Within HSEsol, ScGaN2 in R-3m is found to have a calculated minimum direct band gap of 4.210 eV.